Compound  Symmetry  Functional  Remark  Result
Na5IBr4  I4/mmm  r²SCAN+rVV10  -  E above hull 14 meV atom⁻¹; cohesion energy 3.03 eV per atom; density 3.43 g/cm3; formation energy E_f calculated with spin–orbit coupling (SOC) -1.715 eV per atom
Rb₂HCl  R-3m, No. 166  r²SCAN+rVV10  -  minimum Rb–H interatomic distance 3.04 Å; minimum Rb–Cl interatomic distance 3.24 Å
PuPbAg₂Cl₈  P-1, No. 2  r²SCAN+U  -  max. atomic-sphere spin moment ms 4.03 μ_B
PtTiO4  I41md  r2SCAN meta-GGA  -  E above hull 18 meV atom⁻¹; cohesion energy 5.58 eV per atom; density 7.94 g/cm3; formation energy E_f calculated with spin–orbit coupling (SOC) -1.972 eV per atom
BiSm₃O₃  C2/m, No. 12  r²SCAN shifted to the HSE06 gap  4f levels left out  calculated optical absorption onset relative to Eg 0.37 eV; direct absorption onset at α = 10 μm⁻¹ 1.43 eV; optical absorption coefficient for vertical transitions at a wavelength of 589 nm 12 per μm; ideal solar conversion efficiency of a 0.5 micron thick PV cell without phonon-assisted absorption 18.6 %
In₂TlKCl₄  P2/m, No. 10  r²SCAN+rVV10  -  minimum K–Cl interatomic distance 3.11 Å; minimum In–Cl interatomic distance 3.15 Å; minimum Tl–Cl interatomic distance 3.17 Å
PtNi₅  P-62m, No. 189  r2SCAN meta-GGA  -  g(EF) 1.38 per eV per atom
Sn₂RhSc  Cmcm, No. 63  r2SCAN meta-GGA  -  minimum Rh–Sn interatomic distance 2.71 Å; minimum Sc–Rh interatomic distance 2.81 Å
ULiI₄Cl₂  C2, No. 5  r²SCAN+rVV10  -  average Bader volume of Li 4.0 Å3; average Bader volume of U 19.4 Å3; average Bader volume of I 49.8 Å3; average Bader volume of Cl 34.0 Å3
Ga₃Fe₅Si₂  Cmcm, No. 63  r2SCAN meta-GGA  -  worst-axis resistivity scaling figure of merit ρ0 × λ 39.8 ×10⁻¹⁶ Ω m²
Pt₃PdFe₆  P2₁/m, No. 11  r2SCAN meta-GGA  -  N(EF) including spin-orbit coupling 0.54 per eV per atom
Sc4CoPd  C2/c  r2SCAN meta-GGA  -  average Bader volume of Sc 14.3 Å3; average Bader volume of Co 25.9 Å3; average Bader volume of Pd 36.9 Å3